Simulation summary

We ran vdW-DF2 on Al4Ge (No. 166) and found that its volume per atom is 27.4 A^3/atom.
We ran rev-vdW-DF2 on AlB4N4P (No. 8) and found that its volume per atom is 11.3 A^3/atom.
We ran PBE+D3(BJ) on W2SSe3 (No. 156) and found that its volume per atom is 19.2 A^3/atom.
When Co4GeSi3 (No. 146) is calculated with DFT (PBE), the volume per atom is 11.3 A^3/atom.